Computed values

| Compound | Symmetry | System | Theory | Remark | Result |
|---|---|---|---|---|---|
| rhombohedral Hg2Zn3Se4Te | R3m | - | Stillinger-Weber (force field) | - | elastic constant C44 21.15 GPa; Poisson's ratio (Hill average) 0.325; longitudinal speed of sound in a polycrystal 3.820 km/s; transverse speed of sound in a polycrystal 1.944 km/s; elastic Debye temperature 219.1 K |
| AuScO2 | R-3m | - | B3LYP | - | elastic constant C44 24.43 GPa; Poisson's ratio (Hill average) 0.342; longitudinal speed of sound in a polycrystal 5.060 km/s; transverse speed of sound in a polycrystal 2.483 km/s; elastic Debye temperature 342.2 K |
| tetragonal FeRhAl2 | P4/mmm | in the unit cell of FeCoAl2 | SevenNet-0 (machine-learned potential) | - | elastic constant C44 130.9 GPa; Poisson's ratio (Hill average) 0.375; longitudinal speed of sound in a polycrystal 7.550 km/s; transverse speed of sound in a polycrystal 3.372 km/s; elastic Debye temperature 498.8 K |
| tetragonal Ba2InO4 | I4/mmm | - | SevenNet-l3i5 (machine-learned potential) | - | elastic constant C44 33.67 GPa; Poisson's ratio (Hill average) 0.308; longitudinal speed of sound in a polycrystal 4.690 km/s; transverse speed of sound in a polycrystal 2.469 km/s; elastic Debye temperature 314.2 K |
| Ba2ScS4 | I4/mmm | - | SevenNet-l3i5 (machine-learned potential) | - | elastic constant C44 10.53 GPa; Poisson's ratio (Hill average) 0.338; longitudinal speed of sound in a polycrystal 4.352 km/s; transverse speed of sound in a polycrystal 2.151 km/s; elastic Debye temperature 236.7 K |
| tetragonal CaCoNiGe2 | I-4m2 | - | PET-OMat-S (machine-learned potential) | - | elastic constant C44 54.24 GPa; Poisson's ratio (Hill average) 0.308; longitudinal speed of sound in a polycrystal 4.748 km/s; transverse speed of sound in a polycrystal 2.502 km/s; elastic Debye temperature 326.9 K |
| tetragonal BaNiPb3 | I4mm | - | PET-OMat-S (machine-learned potential) | - | elastic constant C44 16.91 GPa; Poisson's ratio (Hill average) 0.316; longitudinal speed of sound in a polycrystal 2.726 km/s; transverse speed of sound in a polycrystal 1.414 km/s; elastic Debye temperature 153.4 K |
| trigonal Ga2AlAs2Sb | P3m1 | - | GAM | - | elastic constant C44 28.36 GPa; Poisson's ratio (Hill average) 0.218; Vickers hardness (empirical estimate) 5.016 GPa; longitudinal speed of sound in a polycrystal 4.514 km/s; transverse speed of sound in a polycrystal 2.710 km/s; elastic Debye temperature 298.2 K |
| tetragonal Y6Ir4AgAu | I4/mmm | - | MACE-MPA-0 (machine-learned potential) | - | elastic constant C44 42.10 GPa; Poisson's ratio (Hill average) 0.351; longitudinal speed of sound in a polycrystal 3.760 km/s; transverse speed of sound in a polycrystal 1.803 km/s; elastic Debye temperature 217.0 K |
| tetragonal Ni4Ag5 | I4/mmm | in the unit cell of Ni4Cu5 | MACE-MPA-0 (machine-learned potential) | - | elastic constant C44 198.7 GPa; Poisson's ratio (Hill average) 0.377; longitudinal speed of sound in a polycrystal 6.826 km/s; transverse speed of sound in a polycrystal 3.038 km/s; elastic Debye temperature 452.2 K |
| TiCuNiGa | F-43m | - | DFT-PBEsol | - | elastic constant C44 104.6 GPa; Poisson's ratio (Hill average) 0.355 |
| trigonal Mo2N | P-31m | - | MACE-MPA-0 (machine-learned potential) | - | elastic constant C44 96.62 GPa; Poisson's ratio (Hill average) 0.370; longitudinal speed of sound in a polycrystal 6.605 km/s; transverse speed of sound in a polycrystal 3.003 km/s; elastic Debye temperature 435.5 K |
| tetragonal Co4Cu5 | I4/mmm | - | SevenNet-0 (machine-learned potential) | - | elastic constant C44 69.99 GPa; Poisson's ratio (Hill average) 0.377; longitudinal speed of sound in a polycrystal 5.179 km/s; transverse speed of sound in a polycrystal 2.304 km/s; elastic Debye temperature 344.6 K |
| tetragonal CoPd3 | P4/nmm | - | PET-OMat-S (machine-learned potential) | - | elastic constant C44 72.74 GPa; Poisson's ratio (Hill average) 0.351; longitudinal speed of sound in a polycrystal 4.667 km/s; transverse speed of sound in a polycrystal 2.235 km/s; elastic Debye temperature 308.6 K |
| LaIrH6 | R-3m | - | PET-OMat-S (machine-learned potential) | - | elastic constant C44 25.63 GPa; highest zone-centre vibration of the computed cell 2097 cm⁻¹; Poisson's ratio (Hill average) 0.270; longitudinal speed of sound in a polycrystal 3.896 km/s; transverse speed of sound in a polycrystal 2.187 km/s; elastic Debye temperature 343.1 K |
| Ta4Mo3 | P6/mmm | - | PET-MAD-S 1.6 (machine-learned potential) | - | elastic constant C44 87.85 GPa; Poisson's ratio (Hill average) 0.302; longitudinal speed of sound in a polycrystal 4.958 km/s; transverse speed of sound in a polycrystal 2.643 km/s; elastic Debye temperature 340.6 K |
| tetragonal MnAuAg | I4mm | - | PET-OMat-S (machine-learned potential) | - | elastic constant C44 57.73 GPa; Poisson's ratio (Hill average) 0.398 |
| Ga2Al4N5As | P3m1 | - | PET-OMat-S (machine-learned potential) | - | elastic constant C44 57.20 GPa; Poisson's ratio (Hill average) 0.314; longitudinal speed of sound in a polycrystal 7.152 km/s; transverse speed of sound in a polycrystal 3.723 km/s; elastic Debye temperature 535.1 K |
| cubic TaMoNiAl | F-43m | - | vdW-DF-C09 | - | elastic constant C44 83.94 GPa; Poisson's ratio (Hill average) 0.336; longitudinal speed of sound in a polycrystal 5.499 km/s; transverse speed of sound in a polycrystal 2.735 km/s; elastic Debye temperature 374.4 K |
| rhombohedral Al4Ti3O12 | R-3 | - | MACE-MPA-0 (machine-learned potential) | - | elastic constant C44 124.4 GPa; Poisson's ratio (Hill average) 0.276; longitudinal speed of sound in a polycrystal 9.696 km/s; transverse speed of sound in a polycrystal 5.395 km/s; elastic Debye temperature 840.4 K |
| trigonal InGa7Se7S | P3m1 | - | PET-OMAD-S+D3(BJ) (machine-learned potential) | - | elastic constant C44 13.13 GPa; Poisson's ratio (Hill average) 0.262 |
| tetragonal TaIr3Mg2 | P4/mmm | at 5 GPa | PET-MAD-S 1.6 (machine-learned potential) | - | elastic constant C44 109.6 GPa; Poisson's ratio (Hill average) 0.371 |
| tetragonal RuRh3Al4 | P4/mmm | - | MACE-MPA-0 (machine-learned potential) | - | elastic constant C44 126.4 GPa; Poisson's ratio (Hill average) 0.247; longitudinal speed of sound in a polycrystal 6.898 km/s; transverse speed of sound in a polycrystal 3.996 km/s; elastic Debye temperature 554.5 K |
| NaLi2Rh3O6 | R-3 | - | MACE-MPA-0+D3(BJ) (machine-learned potential) | - | elastic constant C44 25.64 GPa; Poisson's ratio (Hill average) 0.321 |
| tetragonal AgGa4AlSe8 | P-42m | in the unit cell of AgIn4AlSe8 | MACE-MPA-0+D3(BJ) (machine-learned potential) | - | elastic constant C44 17.84 GPa; Poisson's ratio (Hill average) 0.162; longitudinal speed of sound in a polycrystal 2.934 km/s; transverse speed of sound in a polycrystal 1.864 km/s; elastic Debye temperature 201.9 K |
| trigonal BaAl2Sn2O8 | P-3 | - | SevenNet-l3i5 (machine-learned potential) | - | elastic constant C44 18.35 GPa; Poisson's ratio (Hill average) 0.343; longitudinal speed of sound in a polycrystal 4.989 km/s; transverse speed of sound in a polycrystal 2.440 km/s; elastic Debye temperature 311.1 K |
| Zr2MoGe2 | P4/mbm | - | PET-OMAD-S (machine-learned potential) | - | elastic constant C44 110.7 GPa; Poisson's ratio (Hill average) 0.241; longitudinal speed of sound in a polycrystal 5.924 km/s; transverse speed of sound in a polycrystal 3.461 km/s; elastic Debye temperature 441.4 K |
| tetragonal RuPb2 | P4/mmm | - | MACE-MPA-0 (machine-learned potential) | - | elastic constant C44 4.47 GPa; Poisson's ratio (Hill average) 0.362 |
| rhombohedral LaAlS3 | R-3c | - | MACE-MPA-0+D3(BJ) (machine-learned potential) | doubtful: the cell is unstable against strain in DFT | elastic constant C44 32.94 GPa; Poisson's ratio (Hill average) 0.352; longitudinal speed of sound in a polycrystal 5.772 km/s; transverse speed of sound in a polycrystal 2.760 km/s; elastic Debye temperature 341.0 K |
| Li3In | I4/mmm | on the lattice of Pd3In | DFT-HSE06 | - | elastic constant C44 42.54 GPa |
| tetragonal NbVPt2 | P4/mmm | - | PET-OMat-S (machine-learned potential) | - | elastic constant C44 141.1 GPa; Poisson's ratio (Hill average) 0.276; longitudinal speed of sound in a polycrystal 5.175 km/s; transverse speed of sound in a polycrystal 2.880 km/s; elastic Debye temperature 383.8 K |
| rhombohedral MgCd2Sn2Se5 | R-3m | - | DFT-PBEsol | - | elastic constant C44 33.61 GPa; Poisson's ratio (Hill average) 0.305; longitudinal speed of sound in a polycrystal 4.025 km/s; transverse speed of sound in a polycrystal 2.130 km/s; elastic Debye temperature 247.3 K |